Computed values

According to r2SCAN, an In atom (with a share of the trapped electrons; neighbours O at 2.13, 2.15 and 2.16 Å; nearest metal Ga at 2.60 Å; 2.11 Å from the defect) at an O vacancy holding one H (charge -1; as H on metal; the missing O was bonded to 1 Ga and 3 Zn; nearest metals Zn at 2.0 Å, Ga at 2.0 Å, In at 2.1 Å, Zn at 2.8 Å and Ga at 2.9 Å) in amorphous InGaZnO4 (cooled at 3 K/ps) (remark: such values missed their lab check, which had only other elements; a learned potential made the glass; metals trap two of the electrons, and in HSE06 such forms are almost never as stable as charge +1) has an indium-115 quadrupolar coupling C_Q of -342 MHz and a ηQ of 0.79.